hexagonal Er3CuAl3Si2 (P-62m)
functional: DFT-LDA
formation energy: -0.7 eV/atom

tetragonal HfPd6Sn (P4/mmm), helium in an interstitial position (He_i)
functional: r²SCAN
remark: in a cell of 16 atoms
binding energy of one added He atom: -3.85 eV
volume that one added He atom takes up: 11.4 Å³

hexagonal Zr10Al3Sb3 (P-62m)
functional: r²SCAN
volume: 22 Å³/atom

trigonal La3CrSi6O18 (P312)
functional: r²SCAN
volume: 14 Å³/atom